First-principles data

Formula	Space group	System	Method	Remark	Result
α-quartz O₂Si	-	F_{O}–P_{Si} center, charge -1, spin 1/2, about C1 symmetry, nucleus: O with 2 Si at 1.60 to 1.67 Å, 3.69 Å from the atom with the most spin	DD-PBE0 on HSE06 geometries	this charge is never the stable one	isotropic hyperfine parameter a for ¹⁷O -22.5 MHz; uniaxial hyperfine constant b of the oxygen-17 nucleus (A∥ = a + 2b) -5.02 MHz; quadrupolar coupling constant χ of oxygen-17 -4.92 MHz; ∫(ρ↑ − ρ↓) dV over the atom's Voronoi cell 0.033 electrons
monoclinic HfO2	P21/c	interstitial Co, charge +1, spin 1, about Ci symmetry, nucleus: O with 4 Hf at 2.17 to 2.27 Å, 2.61 Å from the atom with the most spin, mean of 2 alike	r2SCAN on HSE06 geometries	in a test radical the isotropic part was over 25% off the all-electron value	isotropic hyperfine parameter a for ¹⁷O -8.54 MHz; uniaxial hyperfine constant b of the oxygen-17 nucleus (A∥ = a + 2b) -2.17 MHz
α-Al2O3	R-3c	C on O's site, charge +3, spin 1/2, about C1 symmetry, nucleus: O with 1 C at 1.41 Å and 3 Al at 1.89 to 2.19 Å, 1.41 Å from the atom with the most spin	DD-PBE0 on HSE06 geometries	-	isotropic hyperfine parameter a for ¹⁷O -10.3 MHz; uniaxial hyperfine constant b of the oxygen-17 nucleus (A∥ = a + 2b) -14.9 MHz; quadrupolar coupling constant χ of oxygen-17 -7.91 MHz; ∫(ρ↑ − ρ↓) dV over the atom's Voronoi cell 0.076 electrons